Tin incorporated on the titanium sublattice in rhombohedral Pb₂ZrTiO₆ [R3m] was studied in r2SCAN with HSE06 band edges + a polaron self-interaction correction (remark: may be too deep; the host's gap is unsure), where its transition level above valence band (+1/0) equals 0.20 eV and its transition level below conduction band (+1/0) equals 3.68 eV.

Within HSE06, the fluorine-arsenic pair (F_{N}–As_{N}) in hexagonal GaN (lowest-energy configuration for each charge state) (remark: its two charges lie on unlike sites or axes; not checked against measurements) is found to have a transition level above valence band (+2/0) of 2.22 eV, a pressure coefficient of the transition level's height above the valence band (+2/0) of -3 meV/GPa and a pressure coefficient of the transition level's depth below the conduction band (+2/0) of 41 meV/GPa.

Within G0W0 from r2SCAN + r2SCAN relaxation energies, a nickel interstitial defect in polar orthorhombic HfO₂ [Pca2₁] (remark: a lower state may be missing; less sure for a partly filled d or f shell; an unsure finite-size correction; the carriers may be the host's own; a charge may not be stable; the host's gap may be too narrow; not converged with the cell's size; not checked against measurements) is found to have a transition level above valence band (+4/+3) of 0.73 eV.

Within G0W0 from r2SCAN + r2SCAN+rVV10 relaxation energies, aluminum incorporated on the tungsten sublattice in 2H-WSe₂ (remark: a charge may not be stable; a doubtful quasiparticle; not converged with the cell's size; not checked against measurements) is found to have a transition level above valence band (-2/-3) of 1.63 eV.

The oxygen-chlorine pair (Oᵢ–Cl_{C}) in 4H-SiC (lowest-energy configuration for each charge state) was studied in DD-r2SCAN (remark: its two charges lie on unlike sites or axes; not checked against measurements), where its transition level above valence band (+3/+1) equals 0.67 eV, its pressure coefficient of the transition level's height above the valence band (+3/+1) equals -5 meV/GPa and its pressure coefficient of the transition level's depth below the conduction band (+3/+1) equals 8 meV/GPa.

O_S in free-standing puckered monolayer SnS was studied in dielectric-dependent range-separated hybrid r2SCAN (remark: the defect holds the carrier little better than the perfect sheet does; the same atoms are lower as another defect; one charge is never the lowest in HSE06 (negative U); such values missed their lab check), where its transition level above valence band (-1/-2) equals 2.64 eV, its transition level below conduction band (-1/-2) equals 0.44 eV and its transition level relative to the vacuum level (-1/-2) equals -3.03 eV.

Within DD-RSH-CAM, a silicon interstitial defect in 2H-MoS₂ (remark: a lower state may be missing; this method missed its lab check) is found to have a transition level above valence band (+2/+1) of 0.81 eV, a transition level below conduction band (+2/+1) of 0.66 eV, a transition level above valence band (+1/-2) of 1.04 eV and a transition level below conduction band (+1/-2) of 0.42 eV.

Pb on Zn's site in Zn2SnO4 [P4122] (on the 4c site with 4 O neighbours at a mean 1.99 Å) was studied in DD-RSH-CAM (remark: spin-orbit coupling matters here, and is left out; the host's gap may be too wide), where its transition level above valence band (+2/+1) equals 2.67 eV, its transition level below conduction band (+2/+1) equals 2.11 eV, its transition level above valence band (+1/0) equals 2.95 eV and its transition level below conduction band (+1/0) equals 1.83 eV.

Vanadium (V, which isn't a vacancy) on La's site in hexagonal La2O3 [P-3m1] (in its lowest form at each charge) was studied in DD-r2SCAN (remark: not checked against measurements), where its transition level above valence band (+2/+1) equals 2.74 eV, its pressure coefficient of the transition level's height above the valence band (+2/+1) equals -37 meV/GPa and its pressure coefficient of the transition level's depth below the conduction band (+2/+1) equals 40 meV/GPa.

oxygen interstitial (O_i) in a-In-Ga-Zn-O with In:Ga:Zn = 1:3:6 (at a site where it relaxes in charge state 0 to a peroxide ion, with O–Zn bonds of 1.92, 1.95 and 2.24 Å on one O and 1.98 and 2.10 Å on the other) was studied in r2SCAN (remark: a learned potential made the glass; not checked against measurements, and a related check on crystals missed; one site in one model; includes a lasting rearrangement of the glass), where its transition level above valence band (0/-2) equals 0.75 eV.

Phosphorus incorporated on the oxygen sublattice in rhombohedral ZnInGaO₄ [R3m] (lattice site of multiplicity 3 and Wyckoff letter a, bonded to 3 Ga, bond lengths averaging 1.91 Å) was studied in HSE06 (remark: a lower state may be missing; a charge may not be stable; the host's gap may be too narrow; not checked against measurements), where its transition level above valence band (+1/-1) equals 3.00 eV and its transition level below conduction band (+1/-1) equals 0.04 eV.

Within r2SCAN+rVV10 + SOC, free-standing 2H-MoSe₂ monolayer with Mn at the Mo site (remark: such values missed their lab check) is found to have a transition level above valence band (+1/0) of 0.29 eV, a transition level below conduction band (+1/0) of 1.17 eV, a transition level relative to the vacuum level (+1/0) of -5.19 eV, a transition level above valence band (0/-1) of 1.10 eV, a transition level below conduction band (0/-1) of 0.37 eV and a transition level relative to the vacuum level (0/-1) of -4.38 eV.

Within G0W0 from r2SCAN + r2SCAN+rVV10 relaxation energies, gadolinium incorporated on the boron sublattice in hexagonal BN (remark: may be too deep; the host's gap may be too narrow; not converged with the cell's size; not checked against measurements; 4f levels left out) is found to have a transition level above valence band (0/-1) of 5.63 eV.

Ni on Al's site in alpha-Al2O3 [R-3c] (in its lowest form at each charge) was studied in r2SCAN (remark: not checked against measurements), where its transition level above valence band (0/-1) equals 1.89 eV, its pressure coefficient of the transition level's height above the valence band (0/-1) equals 19 meV/GPa and its pressure coefficient of the transition level's depth below the conduction band (0/-1) equals 31 meV/GPa.

Within r2SCAN+rVV10 + SOC, free-standing InSe monolayer with an Na adatom (remark: a shallow level, mostly set by the cell's size; depends on the cell's size; such values missed their lab check) is found to have a transition level above valence band (+1/0) of 1.70 eV, a transition level below conduction band (+1/0) of 0.35 eV and a transition level relative to the vacuum level (+1/0) of -4.54 eV.

When Si (Fd-3m) is measured, the defect level above the valence band is 0.76 eV (for Ni, acceptor, second of two levels) and the defect level below the conduction band is 0.07 eV (for Ni, double acceptor, (-/2-), substitutional, activation enthalpy, DLTS). Within r2SCAN, a substitutional nickel impurity in diamond cubic Si [Fd3̄m] (spin state with total moment 1 μB for defect charge -1 and 2 μB for defect charge -2) (remark: the spin is unsure; one charge would lose its carrier to a band; this method missed its lab check) is found to have a transition level above valence band (-1/-2) of 0.87 eV and a transition level below conduction band (-1/-2) of -0.09 eV.

Within DD-r2SCAN, a hydrogen interstitial defect in cubic diamond (C) (spin state with total moment 1 μB for defect charge 0 and 0 μB for defect charge -1) is found to have a transition level above valence band (0/-1) of 4.12 eV and a transition level below conduction band (0/-1) of 1.47 eV.

an extra Ir atom in hydrogenated amorphous silicon nitride (SiN:H) with 20% H (mean over cells' lowest sites) was studied in r2SCAN+rVV10 on r2SCAN geometries (remark: not checked against measurements; the glass is a bond-switching model; charge or spin leaves the guest in some cells; inside a band), where its transition level above valence band (+3/+2) equals -0.09 eV and its transition level above valence band (+2/+1) equals -0.06 eV.

an adatom of S on free-standing monolayer WS2 (2H) under 2% biaxial compression was studied in HSE06 (remark: such values missed their lab check), where its transition level above valence band (0/-1) equals 2.67 eV, its transition level below conduction band (0/-1) equals -0.12 eV and its transition level relative to the vacuum level (0/-1) equals -3.36 eV.

Within HISS, zirconium incorporated on the silicon sublattice in β-Si₃N₄ (spin state with total moment 0 μB for defect charge 0 and 1 μB for defect charge -1) (remark: this method missed its lab check) is found to have a transition level above valence band (0/-1) of 5.02 eV and a transition level below conduction band (0/-1) of 1.60 eV.

Within HSE06, copper incorporated on the silicon sublattice in tetragonal GeSi₃ [P4̄m2] (ordered alloy, host site 2g (neighbors: 2 × Si, 2 × Ge, ⟨d⟩ = 2.38 Å)) (remark: less sure for a partly filled d or f shell; this method missed its lab check) is found to have a transition level above valence band (0/-1) of 0.46 eV and a transition level below conduction band (0/-1) of 0.46 eV.

A carbon interstitial defect in 2H-AlN (N↑ − N↓ equivalent to 1 μB at q = -1 and 0 μB at q = -2, higher-lying local minimum at q = -2) was studied in r2SCAN (remark: this method missed its lab check), where its transition level above valence band (-1/-2) equals 4.10 eV and its transition level below conduction band (-1/-2) equals 0.81 eV.

Within r2SCAN+rVV10 + SOC, Sb_Ge in free-standing puckered monolayer GeSe (remark: the same atoms are lower as another defect; an unsure charge correction; such values missed their lab check) is found to have a transition level above valence band (-1/-2) of 2.01 eV, a transition level below conduction band (-1/-2) of -0.44 eV and a transition level relative to the vacuum level (-1/-2) of -2.96 eV.

Within r2SCAN, a nickel interstitial defect in zinc blende GaAs (N↑ − N↓ equivalent to 1 μB at q = +1 and 0 μB at q = 0, higher-lying local minimum at q = 0) (remark: one charge would lose its carrier to a band; this method missed its lab check) is found to have a transition level above valence band (+1/0) of -0.01 eV and a transition level below conduction band (+1/0) of 0.97 eV.

Erbium incorporated on the germanium sublattice in zinc blende GeSi was studied in r2SCAN with HSE06 band edges (remark: not converged with the cell's size; a charge may not be stable; this method missed its lab check; 4f levels left out), where its transition level above valence band (+1/0) equals 0.22 eV, its transition level below conduction band (+1/0) equals 0.87 eV, its transition level above valence band (0/-1) equals 0.33 eV and its transition level below conduction band (0/-1) equals 0.76 eV.

Tantalum incorporated on the boron sublattice in zinc blende BP [F4̄3m] was studied in G0W0 from r2SCAN + r2SCAN relaxation energies (remark: spin-orbit coupling matters here, and is left out; less sure for a partly filled d or f shell; a charge may not be stable; not converged with the cell's size; not checked against measurements), where its transition level above valence band (+2/+1) equals 0.67 eV.

Cd on Zr's site in monoclinic ZrO2 [P21/c] was studied in DD-RSH-CAM, where its transition level above valence band (0/-2) equals 1.95 eV and its transition level below conduction band (0/-2) equals 4.34 eV.

Manganese incorporated on the gallium sublattice in alpha-Ga₂O₃ [R3̄c] was studied in HSE06 (remark: not converged with the cell's size; less sure for a partly filled d or f shell; a charge may not be stable; the carriers may be the host's own; the host's gap may be too narrow; this method missed its lab check), where its transition level above valence band (+2/+1) equals 0.08 eV and its transition level below conduction band (+2/+1) equals 4.56 eV.

A tungsten interstitial defect in orthorhombic Si₂ON₂ [Cmc2₁] was studied in DD-RSH-CAM (remark: a lower state may be missing; spin-orbit coupling matters here, and is left out; less sure for a partly filled d or f shell; the host's gap may be too wide; this method missed its lab check), where its transition level above valence band (0/-1) equals 5.27 eV, its transition level below conduction band (0/-1) equals 2.83 eV, its transition level above valence band (-1/-3) equals 6.73 eV and its transition level below conduction band (-1/-3) equals 1.38 eV.

Experimentally, Ge (Fd-3m) has a defect level above the valence band of 0.22 eV (single crystal, for Se, double donor, singly ionised Se+ level, Fermi level spectroscopy) and a defect level below the conduction band of 512 meV (for Se, double donor, singly ionised state D+ (+/++), substitutional). A substitutional selenium impurity in diamond-cubic Ge was studied in DD-RSH-CAM (remark: an unsure finite-size correction; a charge may not be stable; spin-orbit coupling matters here, and is left out; this method missed its lab check), where its transition level above valence band (+2/+1) equals 0.21 eV and its transition level below conduction band (+2/+1) equals 0.51 eV.

Within dielectric-dependent range-separated hybrid r2SCAN, As_Se in free-standing monolayer 1T-ZrSe₂ (remark: depends on the cell's size; such values missed their lab check) is found to have a transition level above valence band (+2/+1) of 0.14 eV, a transition level below conduction band (+2/+1) of 1.68 eV and a transition level relative to the vacuum level (+2/+1) of -6.35 eV.

Fe on Ga's site in zinc-blende GaSb [F-43m] was studied in r2SCAN+rVV10 with HSE06 band edges (remark: an unsure finite-size correction; spin-orbit coupling matters here, and is left out; less sure for a partly filled d or f shell; this method missed its lab check), where its transition level above valence band (0/-1) equals 0.31 eV and its transition level below conduction band (0/-1) equals 0.57 eV.